Computed values

Compound, Symmetry, Theory, Result, lab value
cubic NbW₂Mo, F4̄3m, r2SCAN, imaginary dielectric function ε_2 (interband only) at 3 eV 23; imaginary dielectric function ε_2 (interband only) at 5 eV 25, -
triclinic KGaAs₂O₇, P1̄, r2SCAN, energy above the convex hull 0.0 meV per atom; atomisation energy per atom 4.35 eV per atom; ρ 4.03 g/cc, "density = 4.065 g/cm³ (triclinic, calculated from X-ray cell)"